DFT results

We ran r2SCAN on CaGeO3 perovskite (Pnma) (-0.75% biaxial strain in the (100) plane) and found that its energy relative to the unstrained cell is 1.479 meV/atom and its mean in-plane stress, positive in tension is -3.093 GPa.
When Ca3La2 (R-3m) (at 8 GPa) is calculated with HISS, the calculated band gap is 0.0 eV.
We ran HISS on FeGa2Al6 (P-62m) and found that its net magnetic moment is 0.1 μB per atom.
When TiZrSnS6 (Cm) is calculated with r2SCAN+D3(BJ), the volume is 22 Å³ per atom.